Calculated properties

With r2SCAN+rVV10, we obtain for ordered Cd0.25Hg0.75S0.25Se0.75 [Pm, No. 6] an energy of mixing from Cd4SSe3 and Hg4SSe3 in the Pm structure of 3.029 meV/atom.